Simulation summary

Formula, Symmetry, Method, Atomic volume [Å3/atom]
tetragonal NaIn3P2Te2, "P-4m2, No. 115", PET-OMAD-S (machine-learned potential), 31.0